{"formula": "N₂H₄ adsorbate on the clean (111) surface of aluminum", "case": "coverage 0.91 per nm², intact", "xc": "rev-vdW-DF2", "shortest interfacial N-Al bond, adsorbate N to substrate Al [Å]": 2.10}
{"formula": "Ta2C", "sg": "P-3m1", "case": "Cd migration by the interstitial mechanism", "xc": "PBEsol on r2SCAN geometries", "remark": "not checked against measurements", "in-plane migration barrier, (001) plane [eV]": 3.52, "upper bound on the migration barrier for three-dimensional diffusion [eV]": 4.32, "dissolution energy of Cd at the rate-limiting saddle point (reference: bulk cadmium) [eV]": 11.60, "ΔE (true interstitial − most stable form, on a host atom's site) [eV]": 0.67, "migration barrier for purely interstitial diffusion, without occupying a host lattice site [eV]": 3.12}
{"formula": "hexagonal NbSi₂ (niobium disilicide)", "sg": "No. 180", "case": "vacancy-assisted Ga migration, on Si's site, paired with a vacancy of Si", "xc": "PBEsol on r2SCAN geometries", "remark": "not checked against measurements", "Eb(solute–vacancy), with Eb > 0 for attraction [eV]": 0.04}
{"formula": "B at the fcc Cu Σ7(111) twist grain boundary", "case": "one solute atom per 1.16 nm²", "xc": "DFT-PBEsol", "remark": "only its sign in r2SCAN was checked against measurements", "Δ(2γ_int) per solute atom in the Rice-Wang model, solute at its most stable site on either fracture surface (negative = embrittling) [eV]": 0.27}
{"formula": "bare monoclinic HfO2(-111)", "case": "F atom (bonded to N; one of 3 alike) of intact adsorbed NF3, coverage 0.76 per nm²", "xc": "r2SCAN ΔSCF on r2SCAN+rVV10 geometries", "remark": "its lab check passed, but had no case like this; at best metastable, as a reacted form is lower; less sure, as electrons probably drifted into a level that the hole pulls down", "binding energy Eb of the fluorine 1s level with respect to the vacuum level of the surface without adsorbates (calibrated to one measured line) [eV]": 693.78}
{"formula": "the reactant complex of the gas-phase abstraction SnCl2 + GeH3 → SnCl + GeH3Cl", "case": "doublet", "xc": "ωB97X-D3(BJ)", "Sn–Cl distance (bond broken in the reaction) [Å]": 2.34, "Mayer bond order of the Sn–Cl bond broken in the reaction": 0.98, "Ge-Cl internuclear distance for the bond formed in going from reactants to products [Å]": 3.94, "germanium-chlorine bond order from Mayer analysis for the bond that the reaction forms": 0.03}
{"formula": "Ni(PF₃) on δ-Ni₂Si(100) in the b < a < c setting, Ni-terminated, precovered with Si (15.3 nm⁻²)", "case": "1.05 nm² cell", "xc": "r2SCAN+rVV10//rev-vdW-DF2", "remark": "the same calculation in rev-vdW-DF2 missed its lab check on clean surfaces", "formation energy relative to Ni(s), HF(g), PH₃(g) and H₂(g) [eV]": -3.21, "adsorption energy difference from the bare surface (positive if weaker) [eV]": -0.03}
{"formula": "the reaction TaH2Cp2* → TaH2(Cp)* + (Cp)* on N-terminated ε-TaN(10-11)", "xc": "rev-vdW-DF2", "remark": "this method missed its lab check; an adsorbate's ring lies on the surface, and has nearly left its metal", "intrinsic activation energy of the surface step, from the adsorbed reactant [eV]": 0.44}
{"formula": "gaseous TiF2", "case": "name: titanium difluoride", "xc": "binary-encounter-Bethe (BEB) theory on G0W0 levels//ωB97X-D3(BJ)", "remark": "not checked against measurements", "maximum total electron-impact ionization cross section [Å²]": 6.34, "electron ionization (EI) cross-section peak energy [eV]": 102}
{"formula": "interstitial In in amorphous Ta₄N", "case": "relaxed from the largest voids, mean over sites", "xc": "RPBE on r2SCAN geometries", "remark": "the same calculation in r2SCAN missed its lab check; a learned potential made the glass; single hops understate the barrier to diffusion", "single-hop diffusion barrier, easiest hop [eV]": 1.97, "solution energy at the transition state of the lowest-barrier hop (bulk In reference) [eV]": 2.83}
{"formula": "bilayer of WSiGeN4 (N-Ge-N-W-N-Si-N from the bottom) on WSiGeN4 (N-Si-N-W-N-Ge-N from the bottom) sliding from AbBcBbA BcCaCcB to AbBcBbA CaAbAaC stacking", "case": "sites lettered from the bottom, anions in capitals", "xc": "r2SCAN+rVV10", "remark": "not checked against measurements", "line energy of a shear domain wall in the Frenkel-Kontorova model [eV/nm]": 1.777, "tensile domain wall energy γDW from the Frenkel-Kontorova model [eV/nm]": 2.989, "tensile domain wall width (Frenkel-Kontorova model) [nm]": 10.94}
{"formula": "Ir(111) surface with a 1/4 ML (2×2) oxygen overlayer in fcc hollow sites", "case": "C atom (in C7H9; bonded to H and 2 C; C-C 1.39 to 1.40 Å) of the adsorbed product of the step Ru(EtCp)2 → Ru(EtCp)* + EtCp*, coverage 0.98 per nm²", "xc": "r2SCAN ΔSCF on r2SCAN+rVV10 geometries", "remark": "its lab check passed, but had no case like this; the product may have lower forms", "C 1s BE (vs. EF, one-point calibration to experiment) [eV]": 283.75}
{"formula": "near-interface Si dangling bond with three Si back-bonds at Al₂O₃/Si(001)", "case": "0.9 Å into the Si from interface 1, the upper (001) face of Si against Al2O3, total charge 0, reaction: Si-H → bare Si + H on a nearby anion", "xc": "HISS + transition-state theory with a kT/h prefactor", "remark": "one path at one site in one model; the same calculation in HSE06 missed its lab check", "log10 of the zero-point-energy-corrected forward reaction frequency in Hz (s⁻¹) at 125 °C": 3.2, "log10 of the zero-point-energy-corrected forward reaction frequency in Hz (s⁻¹) at 400 °C": 7.4}
{"formula": "Cu in bcc Ta at the Σ = 3 symmetric tilt boundary, GB plane (112), rotation axis [11̄0]", "case": "one solute atom per 0.80 nm²", "xc": "RPBE", "remark": "the same calculation in r2SCAN missed its lab check", "segregation energy at the most stable site, relative to a substitutional site in bulk Ta (negative = favorable segregation) [eV]": -0.07}
{"formula": "single Pt adatom at an A step (with a square microfacet) of Hf(0001)", "xc": "RPBE", "remark": "the program warned about an electronic state; the slab's magnetism may be an artefact", "E_step − E_terrace (adatom at the lower step edge) [eV]": -0.365}
{"formula": "initially bare TiN(100), after 2.8 exchanges per nm² of N for 3 Cl", "case": "one impact of a neutral 25 eV Ar atom, incident along the normal, aimed at a point 0.1 Å from the highest Ti atom, on a line that passes 0.10 Å from Ti at the top and 0.09 Å from N 1.9 Å below the top, slab at 0 K, depths below the host's highest atom, negative above it", "xc": "r2SCAN molecular dynamics", "remark": "one trajectory, not a mean", "slab kinetic energy at 1.2 fs [eV]": 0.00, "slab kinetic energy at 7.1 fs [eV]": 0.00, "slab kinetic energy at 13 fs [eV]": 0.00, "slab kinetic energy at 18.9 fs [eV]": 0.01, "slab kinetic energy at 26.2 fs [eV]": 0.94, "slab kinetic energy at 28.8 fs [eV]": 4.15}
{"formula": "reaction TaI* → Ta* + I* on Al-terminated Al₃Ta(110) precovered with 9.3 C per nm²", "case": "1.4 nm² cell", "xc": "r2SCAN+rVV10//rev-vdW-DF2", "remark": "the same calculation in rev-vdW-DF2 missed its lab check on clean surfaces' barriers; the layer has a lower arrangement that the search missed; the surface itself rearranges; counts from the reactant's rearranged layer; the search may have missed a lower arrangement of the layer; may include a further rebuilding of the surface", "ΔΔE_TS (covered − clean, each vs. gas phase) [eV]": -2.60}
{"formula": "Cl/Si₀.₅Ge₀.₅(100)-(2×1) at a coverage of one Cl on each dimer atom", "case": "etch step (*Ge)2GeCl2 → the surface without it + GeCl2(g) (GeCl2 leaving; once the site has reacted with 1 HCl), at the Ge that starts bonded to Cl at 2.17, Cl at 2.18, Ge at 2.45 and Ge at 2.46 Å, whose 2.45 Å bond breaks, whose 2.46 Å bond breaks, 1.22 nm² cell", "xc": "transition-state theory on HSE06-D3(BJ)//r2SCAN+rVV10", "remark": "r2SCAN+rVV10 missed its lab check on barriers; includes the strain of a crowded layer; one random arrangement of the alloy; the products lie above the transition state", "decadic logarithm of the rate coefficient in s⁻¹ for passage over the barrier at 25 °C": -13.5, "decadic logarithm of the rate coefficient in s⁻¹ for passage over the barrier at 250 °C": -1.4, "decadic logarithm of the rate coefficient in s⁻¹ for passage over the barrier at 600 °C": 5.0}
{"formula": "O_i near the SiO₂/4H-SiC(112̄0) interface", "case": "7.4 Å into the 4H-SiC from interface 2, bonded to 1 C + 1 Si at charge 0, bonded to 4 Si at charge -2", "xc": "DFT-HSE06", "remark": "one site in one model; shallow levels aren't counted", "thermodynamically stable charge state with EF at the 4H-SiC valence band maximum [e]": 0.00, "stable charge q for a Fermi energy at the 4H-SiC conduction-band edge [e]": -2}
{"formula": "anatase TiO₂ (I41/amd) doped with Ta on 6.25% of the Ti sites (1.8×10²¹ cm⁻³)", "case": "periodic array of neutral dopants, at the undoped r2SCAN lattice, no spin-orbit coupling", "xc": "TASK on r2SCAN geometries", "remark": "the same calculation in HSE06 missed its lab check", "calculated band gap change of the undoped host at the same electron concentration in a jellium background [eV]": 0.104, "optical effective mass of the undoped host with the same number of electrons added in a jellium background [m₀]": 1.13, "unscreened plasma energy ħω_p of the undoped host at the same electron density in jellium [eV]": 1.50}
{"formula": "gas-phase insertion Mo((CH3)3CN)2Cl2 + SiH2 → Mo((CH3)3CN)2(SiH2Cl)Cl", "xc": "ωB97X-D3(BJ)", "R_Mo–Cl (reacting bond in reactant 1) [Å]": 2.29, "Mo–Cl Mayer bond order in the first reactant (reacting bond)": 0.93, "Mo Hirshfeld charge (first reactant) [e]": 0.70}
{"formula": "cubic MgZn₃Se₄ (magnesium zinc selenide)", "sg": "No. 215", "case": "Cr replacing Zn (Cr_Zn), an ordered alloy", "xc": "DFT-HSE06", "remark": "less sure for a partly filled d or f shell; the host's gap may be too narrow; this method missed its lab check", "donor level (+/0) above Ev [eV]": 0.59, "donor level (+/0) below Ec [eV]": 2.05, "acceptor level (0/-) above Ev [eV]": 2.33, "acceptor level (0/-) below Ec [eV]": 0.31}
{"formula": "solid Ti(C4H10Se)2Cl4 (C4H10Se has SMILES CC[Se]CC)", "case": "molecular crystal, space group P21/c, 4 formula units per primitive cell", "xc": "rev-vdW-DF2", "remark": "this method missed its lab check on differences between like compounds; melting and decomposition are ignored; this method overstates metal-organics' vapor pressures, on average over tenfold; this functional's sublimation energies depend on the pseudopotentials", "log10 vapour pressure (Pa) at 25 °C": -5.9, "log10 vapour pressure (Pa) at 125 °C": 0.0, "log10 vapour pressure (Pa) at 175 °C": 1.9, "log10 vapour pressure (Pa) at 225 °C": 3.4, "sublimation point at 1 Torr [K]": 456}
{"formula": "gaseous WCl2F3", "xc": "ωB97X-D3(BJ)", "electric dipole moment [D]": 0.17}